According to HSE06-D3(BJ)//r2SCAN+rVV10, the reaction O-[C4H12NSi]* + MoCl5 → O-MoCl4* + [C4H12NSi]Cl at a full inhibitor layer of bis(dimethylamino)dimethylsilane (bound by SiMe2(NMe2)2 + H* → SiC4H12N* + C2H7N; 1.7 per nm²) on amorphous HfO2 with 6.7 OH per nm² (1.19 nm² cell) (remark: not checked against measurements; one patch of a glass that a learned potential made; other bonds change too) has a reaction energy to the adsorbed products, relative to the separated reactants of -1.46 eV and an energy of the separated products relative to the separated reactants of -0.56 eV. According to optB88-vdW//rev-vdW-DF2, the reaction Ru(CH3)Cp(CO)2* → Ru(CH3)Cp(CO)* + CO* on Ru(0001) (remark: this method puts whole depositions too far uphill) has an energy change of the surface reaction, each species adsorbed on its own of -0.54 eV. According to RPBE//rev-vdW-DF2, SiHI2(a) → SiI2(a) + H(a) on the Si-terminated (10-12) face of TaSi2 (remark: not checked against measurements) has an energy change of the surface reaction, each species adsorbed on its own of -0.12 eV. At the HSE06-D3(BJ)//r2SCAN+rVV10 level, the reaction BuSH → SBu* + H* (by S-H scission, opening one of the surface's Si-O bonds; BuSH = butanethiol) on dried amorphous SiO2, with strained, exposed Si and 1.4 free OH per nm² (1.45 nm² cell) (remark: not checked against measurements; one patch of a glass that a learned potential made; the slab has a lower form) shows a reaction energy to the adsorbed products, relative to the separated reactants of -2.14 eV. According to r2SCAN on r2SCAN+rVV10 geometries, the reaction B-C + NH3 → B-NH2 + H-C of one molecule with one B-C bond in SiBCN glass (H atomic fraction 8%, model stoichiometry Si28B24N54C8H10) (lowest found in a search over such bonds) (remark: the same calculation in r2SCAN+rVV10 missed its lab check on reaction energies; the glass is a bond-switching model; this glass's gap and easiest reactions may be those of defects) has a ΔE_rxn (vs. free molecule + empty glass, negative = favourable) of -1.80 eV. According to rev-vdW-DF2, H–O bond scission of OH* to H* + O* over Ir(211) (remark: not checked against measurements) has an energy change of the surface reaction, each species adsorbed on its own of -0.29 eV. According to RPBE//rev-vdW-DF2, SiH2N(CH3)2(a) → N(CH3)2(a) + SiH2(a) at the Si-terminated MoSi2(112) surface, tetragonal polymorph (remark: not checked against measurements) has an energy change of the surface reaction, each species adsorbed on its own of -0.16 eV. According to optB88-vdW//rev-vdW-DF2, the reaction CH3CH2CH3* → CH3CHCH3* + H* on N/Ti-terminated TiN(100) (remark: not checked against measurements) has an energy change of the surface reaction, each species adsorbed on its own of 0.97 eV.